First-principles data

Compound & Symmetry & Method & Result \\
\hline
Rb2BeF4 & Pnma & DFT-r2SCAN & mean Rb Bader volume 24.4 Å³; mean Be Bader volume 1.3 Å³; mean F Bader volume 16.0 Å³ \\
Bi$_4$Au$_3$O$_{12}$ & Im$\bar{3}$ & DFT-r2SCAN & mean Bi Bader volume 16.2 Å³; mean Au Bader volume 16.5 Å³; mean O Bader volume 13.7 Å³ \\
MgPd$_6$Sb$_2$ & P$\bar{6}$2m & DFT-r2SCAN & mean Mg Bader volume 5.3 Å³; mean Pd Bader volume 18.2 Å³; mean Sb Bader volume 17.6 Å³ \\
gamma-Ge$_3$N$_4$ & Fd$\bar{3}$m & DFT-r2SCAN & mean Ge Bader volume 7.6 Å³; mean N Bader volume 11.7 Å³ \\
TiMn$_3$Pd$_{12}$ & P4/mmm & DFT-r2SCAN & mean Ti Bader volume 9.5 Å³; mean Mn Bader volume 10.9 Å³; mean Pd Bader volume 16.3 Å³ \\
Ru5InSi4 & P4/mmm & DFT-r2SCAN & mean Ru Bader volume 15.7 Å³; mean In Bader volume 15.6 Å³; mean Si Bader volume 9.5 Å³ \\
BaCd$_2$F$_7$ & I4/mmm & DFT-r2SCAN & mean Ba Bader volume 20.8 Å³; mean Cd Bader volume 13.5 Å³; mean F Bader volume 12.7 Å³ \\
Pt$_4$GaSi$_3$ & Pm & DFT-r2SCAN & mean Pt Bader volume 19.8 Å³; mean Ga Bader volume 11.5 Å³; mean Si Bader volume 10.4 Å³ \\
Hf$_2$NiSi & P2$_1$/m & DFT-r2SCAN & mean Hf Bader volume 14.6 Å³; mean Ni Bader volume 18.0 Å³; mean Si Bader volume 20.1 Å³ \\
NbVFe$_4$ & F$\bar{4}$3m & DFT-r2SCAN & mean Nb Bader volume 14.7 Å³; mean V Bader volume 11.4 Å³; mean Fe Bader volume 13.0 Å³ \\
Sc2CoCu & P4/mmm & DFT-r2SCAN & mean Sc Bader volume 11.2 Å³; mean Co Bader volume 21.6 Å³; mean Cu Bader volume 21.4 Å³ \\
YAgS2 & R-3m & r2SCAN+rVV10 & mean Ag Bader volume 30.5 Å³; mean Y Bader volume 14.4 Å³; mean S Bader volume 30.5 Å³ \\
KNi(CO3)2 & R-3 & r2SCAN+U & mean K Bader volume 19.7 Å³; mean Ni Bader volume 8.4 Å³; mean C Bader volume 3.1 Å³; mean O Bader volume 14.4 Å³ \\
Rb2SnBr2Cl4 & I4/mmm & r2SCAN+rVV10 & mean Rb Bader volume 28.1 Å³; mean Sn Bader volume 12.9 Å³; mean Br Bader volume 35.9 Å³; mean Cl Bader volume 31.5 Å³ \\
Tl$_3$Bi$_2$PuS$_6$ & C2/m & r2SCAN+rVV10 & mean Tl Bader volume 29.8 Å³; mean Bi Bader volume 22.0 Å³; mean Pu Bader volume 20.7 Å³; mean S Bader volume 28.0 Å³ \\
LaFeNi$_2$ & P6$_3$/mmc & DFT-r2SCAN & mean La Bader volume 23.0 Å³; mean Fe Bader volume 16.1 Å³; mean Ni Bader volume 16.2 Å³ \\
CsNaWF6 & P-31c & r2SCAN+U & mean Cs Bader volume 37.5 Å³; mean Na Bader volume 8.4 Å³; mean W Bader volume 11.4 Å³; mean F Bader volume 17.6 Å³ \\
SrCrRhP$_2$ & I$\bar{4}$m2 & DFT-r2SCAN & mean Sr Bader volume 18.6 Å³; mean Cr Bader volume 11.2 Å³; mean Rh Bader volume 18.3 Å³; mean P Bader volume 22.2 Å³ \\
NdP3O9 & C2221 & DFT-r2SCAN & mean Nd Bader volume 16.2 Å³; mean P Bader volume 2.8 Å³; mean O Bader volume 16.3 Å³ \\
Sr3TcN3 & R-3 & DFT-r2SCAN & mean Sr Bader volume 19.6 Å³; mean Tc Bader volume 15.4 Å³; mean N Bader volume 17.7 Å³ \\
RhPtGe2 & P21/m & DFT-r2SCAN & mean Rh Bader volume 16.4 Å³; mean Pt Bader volume 19.3 Å³; mean Ge Bader volume 13.6 Å³ \\
MgAu8Ga2 & P-1 & DFT-r2SCAN & mean Mg Bader volume 5.8 Å³; mean Au Bader volume 20.6 Å³; mean Ga Bader volume 11.9 Å³ \\
V$_3$Cu$_2$N & P4$_1$32 & DFT-r2SCAN & mean V Bader volume 9.9 Å³; mean Cu Bader volume 13.6 Å³; mean N Bader volume 9.6 Å³ \\
TeI$_3$Br & Pmn2$_1$ & r2SCAN+rVV10 & mean Te Bader volume 27.6 Å³; mean I Bader volume 43.3 Å³; mean Br Bader volume 40.8 Å³ \\
YRuRh$_2$C & P4/mmm & DFT-r2SCAN & mean Y Bader volume 13.1 Å³; mean Ru Bader volume 16.8 Å³; mean Rh Bader volume 16.8 Å³; mean C Bader volume 7.8 Å³ \\
Ac$_2$Te$_2$S & Cmc2$_1$ & r2SCAN+rVV10 & mean Ac Bader volume 27.0 Å³; mean Te Bader volume 49.2 Å³; mean S Bader volume 29.4 Å³ \\
Ba$_2$Pd$_4$SnBi$_3$ & P$\bar{4}$m2 & r2SCAN+rVV10 & mean Ba Bader volume 26.8 Å³; mean Pd Bader volume 23.2 Å³; mean Sn Bader volume 25.0 Å³; mean Bi Bader volume 27.9 Å³ \\
C6H8CaN2O8S2 & P-1 & r2SCAN+rVV10 & mean Ca Bader volume 12.0 Å³; mean C Bader volume 6.9 Å³; mean O Bader volume 17.5 Å³; mean N Bader volume 14.6 Å³; mean H Bader volume 1.9 Å³; mean S Bader volume 23.1 Å³ \\
Ag2Au4Zn5 & P2/m & DFT-r2SCAN & mean Ag Bader volume 17.1 Å³; mean Au Bader volume 20.6 Å³; mean Zn Bader volume 12.9 Å³ \\
BaLaS$_2$ & P6$_3$/mmc & r2SCAN+rVV10 & mean Ba Bader volume 28.2 Å³; mean La Bader volume 22.7 Å³; mean S Bader volume 31.2 Å³ \\
Ba$_3$GaAs$_3$ & Cmce & r2SCAN+rVV10 & mean Ba Bader volume 29.8 Å³; mean Ga Bader volume 15.6 Å³; mean As Bader volume 40.6 Å³ \\
V2Co2Rh & P4/mbm & DFT-r2SCAN & mean V Bader volume 9.2 Å³; mean Co Bader volume 12.5 Å³; mean Rh Bader volume 16.7 Å³ \\